Ti5P3 in Pnma was studied in r2SCAN, where its lowest optical vibration at Γ equals 93 cm⁻¹ and its highest vibration at Γ, without the longitudinal shift equals 453 cm⁻¹.

Gd3FeO6 in Cmc21 was studied in r2SCAN, where its lowest optical vibration at Γ equals 74 cm⁻¹.

M-type gadolinium tantalate was studied in r2SCAN, where its lowest optical vibration at Γ equals 105 cm⁻¹.

Within r2SCAN, Gd2Mo3O12 in P-421m is found to have a lowest optical vibration at Γ of 36 cm⁻¹.

samarium chromite in No. 62 was studied in r2SCAN, where its lowest optical vibration at Γ equals 95 cm⁻¹.

CaNdMnTiO6 in No. 7 was studied in r2SCAN+U, where its lowest optical vibration at Γ equals 96 cm⁻¹.

spinel nickel germanate was studied in r2SCAN+U, where its lowest optical vibration at Γ equals 168 cm⁻¹.